Computed values

Compound, Symmetry, System, Method, Remark, Result
Mg4PdZn2, R-3m, -, MS-B86bl, -, density of states N(E) averaged over approximately EF ± 0.4 eV 0.320 states/eV per atom
Ni3Fr2Te4, Fmmm, -, r²SCAN, -, direction-averaged hole mass mh (harmonic mean) 0.873 m0
PdRhSc2, P4/mmm, "substitutional Li impurity at the Pd site (Li_{Pd}), 1 in 8", PBEsol, -, density of states N(E) averaged over approximately EF ± 0.4 eV 0.617 states/eV per atom
LaCoGe2Si, Fmm2, -, r²SCAN+rVV10, -, V/N 18 Å^3/atom
HfTaV2Ge2, Cmcm, -, r²SCAN, -, density of states N(E) averaged over approximately EF ± 0.4 eV 0.425 states/eV per atom
Fe2Mn3Ge3, P63/mcm, -, PBEsol+DMFT, -, largest long-lived d-shell local moment in the paramagnetic state 3.094 Bohr magnetons; largest instantaneous d-shell magnetic moment 3.351 Bohr magnetons
NbZr5Hf2N8, P2/m, "substitutional Pb impurity at the Hf site (Pb_{Hf}), 1 in 4", PBEsol, -, density of states N(E) averaged over approximately EF ± 0.4 eV 0.323 states/eV per atom
InAlSb2, R3m, "neutral In vacancy (site 2 of 2), 32-atom cell, from the pure elements", PBEsol, doubtful, E_form 1.9 eV
SnIrLu, P-62m, "(10-10) slab, 19.3 Å film", r²SCAN, -, theoretical Eg 0.0 eV
Al7AuSr2, P4mm, "substitutional Zn impurity at the Al site (Zn_{Al}) (site 1 of 5), 1 in 28", PBEsol, -, density of states N(E) averaged over approximately EF ± 0.4 eV 0.308 states/eV per atom
Mo2W2S7Te, Pm, "substitutional Bi impurity at the Mo site (Bi_{Mo}) (next to 5 S and 1 Te), 1 in 4", HSE06+D3(BJ), doubtful, net μ_spin per cell 0.500 Bohr magnetons; maximum local spin moment 0.089 Bohr magnetons
Mg4CdTe5, R3m, -, HSE06, -, theoretical Eg 2.5 eV